First-principles data

DFT-HSE06 gives Ba2CaSeO6 (Fm-3m) an average volume per atom of 13.7 A^3/atom.